A neutral O interstitial in Mg3Pd (P63cm) (24-atom cell, Mg-rich) was studied in MS-B86bl (remark: doubtful: it includes the strain energy of another functional's geometry), where its defect formation energy equals -3.29 eV.
Within DFT-LDA, a neutral vacancy on the Ti sublattice (V_Ti) (site 3 of 6) in NiPtSi8Ti6 (Pm) (32-atom cell, from the pure elements) (remark: doubtful: it includes the strain energy of another functional's geometry) is found to have a defect formation energy of 2.48 eV.
Within r2SCAN meta-GGA, a neutral vacancy on the Ba sublattice (V_Ba) in AgBa2CIr (P4/mmm) (30-atom cell, from the pure elements) is found to have a defect formation energy of 2.51 eV.
A neutral vacancy on the Cu sublattice (V_Cu) in Cu2GaMnSe4 (I-42m) (32-atom cell, from the pure elements) was studied in MACE-MPA-0 (machine-learned potential), where its defect formation energy equals 0.82 eV.
Within rVV10, neutral Se on the S site (Se_S) (site 4 of 6) in MoS3SeTa (P3m1) (36-atom cell, from the pure elements) is found to have a defect formation energy of 0.49 eV.
Within r2SCAN meta-GGA, a neutral Mg-on-Pt antisite (site 3 of 5) in Mg3Pt12Ge (P4/mmm) (32-atom cell, from the pure elements) is found to have a defect formation energy of -0.71 eV.
A neutral N vacancy (site 4 of 5) in In4AlN5 (Cm) (30-atom cell, from the pure elements) was studied in r2SCAN+D3(BJ)-ATM+SOC (remark: doubtful: it includes the strain energy of another functional's geometry), where its defect formation energy equals 1.88 eV.
Within r2SCAN meta-GGA, a neutral vacancy on the O sublattice (v_O) (4-fold site) in CdO3V (Pnma) (40-atom cell, from the pure elements) is found to have a defect formation energy of 4.08 eV.
Within SevenNet-l3i5 (machine-learned potential), a neutral Ge-on-Si antisite (next to 4 Si) in SnGe2Si5 (P-42m) (32-atom cell, from the pure elements) is found to have a defect formation energy of 0.04 eV.
A neutral vacancy on the In sublattice (V_In) in AgHg2InSe4 (I-42m) (32-atom cell, from the pure elements) was studied in DFT (PBEsol), where its defect formation energy equals 3.35 eV.
Within AM05, neutral Mg on the Zn site (Mg_Zn) (site 4 of 5) in MgSSe5Zn5 (Pm) (24-atom cell, from the pure elements) (remark: doubtful: it includes the strain energy of another functional's geometry) is found to have a defect formation energy of -1.02 eV.
A neutral Pt interstitial in Pt5PdSe12 (C2/m) (36-atom cell, from the pure elements) was studied in DFT-LDA (remark: doubtful: it includes the strain energy of another functional's geometry), where its defect formation energy equals 1.14 eV.
Within r2SCAN+D3(BJ)-ATM, a neutral vacancy on the Ge sublattice (V_Ge) in AgCuGeHgSe4 (I-4) (32-atom cell, from the pure elements) is found to have a defect formation energy of 2.70 eV.
Within PET-MAD-S 1.6 (machine-learned potential), a neutral Si vacancy (site 4 of 11) in Ge4Si11C (Cm) (32-atom cell, from the pure elements) is found to have a defect formation energy of 2.97 eV.
Within HSE06 hybrid DFT, a neutral vacancy on the Ge sublattice (V_Ge) in orthorhombic Cu2GeMnS4 (32-atom cell, from the pure elements) (remark: doubtful: it includes the strain energy of another functional's geometry) is found to have a defect formation energy of 4.84 eV.
Within MACE-MPA-0 (machine-learned potential), a neutral B vacancy in PbB2ZrO6 (R-3) (30-atom cell, from the pure elements) is found to have a defect formation energy of 8.91 eV.